DFT results

r2SCAN + spin-orbit coupling + Boltzmann transport with a constant mean free path predicts that Ni<sub>4</sub>Sn<sub>2</sub>Sr (I4/mcm, no. 140) (relaxed using the r2SCAN functional) (remark: not checked against measurements) has an orbital contribution to the transverse MR ratio (3-axis avg., B·λ = 100 T·nm) of 3.1 %, an orbital contribution to the transverse MR ratio (3-axis avg., B·λ = 1000 T·nm) of 55 %, an orbital magnetoresistance with field parallel to current (average of three axes, B times mean free path = 100 T nm) of 1.5 % and an orbital magnetoresistance with field parallel to current (average of three axes, B times mean free path = 1000 T nm) of 24 %.

HSE06 + Boltzmann transport with a constant mean free path gives Hf<sub>2</sub>Ni<sub>3</sub>Si<sub>4</sub> (Cmce, no. 64) (r2SCAN-relaxed structure, a < c < b) (remark: not checked against measurements) an orbital contribution to the transverse MR ratio (3-axis avg., B·λ = 100 T·nm) of 1.7 %, an orbital contribution to the transverse MR ratio (3-axis avg., B·λ = 1000 T·nm) of 46 %, an orbital magnetoresistance with field parallel to current (average of three axes, B times mean free path = 100 T nm) of 0.67 % and an orbital magnetoresistance with field parallel to current (average of three axes, B times mean free path = 1000 T nm) of 13 %.

r2SCAN + Boltzmann transport with a constant mean free path gives Au<sub>2</sub>Sr (Imma, no. 74) (r²SCAN geometry, a < b < c setting) (remark: not checked against measurements) an orbital contribution to the transverse MR ratio (3-axis avg., B·λ = 100 T·nm) of 2.1 %, an orbital contribution to the transverse MR ratio (3-axis avg., B·λ = 1000 T·nm) of 47 %, an orbital magnetoresistance with field parallel to current (average of three axes, B times mean free path = 100 T nm) of 0.94 % and an orbital magnetoresistance with field parallel to current (average of three axes, B times mean free path = 1000 T nm) of 15 %.

LAK + Boltzmann transport with a constant mean free path gives As<sub>2</sub>CaNi<sub>2</sub> (I4/mmm, no. 139) (relaxed using the r2SCAN functional) (remark: not checked against measurements) an orbital contribution to the transverse MR ratio (3-axis avg., B·λ = 100 T·nm) of 0.73 %, an orbital contribution to the transverse MR ratio (3-axis avg., B·λ = 1000 T·nm) of 22 %, an orbital magnetoresistance with field parallel to current (average of three axes, B times mean free path = 100 T nm) of 0.19 % and an orbital magnetoresistance with field parallel to current (average of three axes, B times mean free path = 1000 T nm) of 7.1 %.

PBEsol + Boltzmann transport with a constant mean free path gives MgPtSr (Pnma, no. 62) (r2SCAN-optimized geometry with lattice parameters b < a < c) (remark: not checked against measurements) an orbital contribution to the transverse MR ratio (3-axis avg., B·λ = 100 T·nm) of 2.3 %, an orbital contribution to the transverse MR ratio (3-axis avg., B·λ = 1000 T·nm) of 51 %, an orbital magnetoresistance with field parallel to current (average of three axes, B times mean free path = 100 T nm) of 0.86 % and an orbital magnetoresistance with field parallel to current (average of three axes, B times mean free path = 1000 T nm) of 12 %.

HSE06 + Boltzmann transport with a constant mean free path gives Sc<sub>5</sub>Sn<sub>3</sub> (P6<sub>3</sub>/mcm, no. 193) (relaxed using the r2SCAN functional) (remark: not checked against measurements) an orbital contribution to the transverse MR ratio (3-axis avg., B·λ = 100 T·nm) of 2.0 %, an orbital contribution to the transverse MR ratio (3-axis avg., B·λ = 1000 T·nm) of 56 %, an orbital magnetoresistance with field parallel to current (average of three axes, B times mean free path = 100 T nm) of 0.75 % and an orbital magnetoresistance with field parallel to current (average of three axes, B times mean free path = 1000 T nm) of 18 %.

PBEsol + Boltzmann transport with a constant mean free path predicts that AgIn<sub>3</sub>Zr<sub>5</sub> (P6<sub>3</sub>/mcm, no. 193) (relaxed using the r2SCAN functional) (remark: not checked against measurements) has an orbital contribution to the transverse MR ratio (3-axis avg., B·λ = 100 T·nm) of 6.1 %, an orbital contribution to the transverse MR ratio (3-axis avg., B·λ = 1000 T·nm) of 110 %, an orbital magnetoresistance with field parallel to current (average of three axes, B times mean free path = 100 T nm) of 3.6 % and an orbital magnetoresistance with field parallel to current (average of three axes, B times mean free path = 1000 T nm) of 46 %.

r2SCAN + Boltzmann transport with a constant mean free path predicts that AlAuY (Pnma, no. 62) (r2SCAN-optimized geometry with lattice parameters b < a < c) (remark: not checked against measurements) has an orbital contribution to the transverse MR ratio (3-axis avg., B·λ = 100 T·nm) of 2.3 %, an orbital contribution to the transverse MR ratio (3-axis avg., B·λ = 1000 T·nm) of 51 %, an orbital magnetoresistance with field parallel to current (average of three axes, B times mean free path = 100 T nm) of 1.3 % and an orbital magnetoresistance with field parallel to current (average of three axes, B times mean free path = 1000 T nm) of 24 %.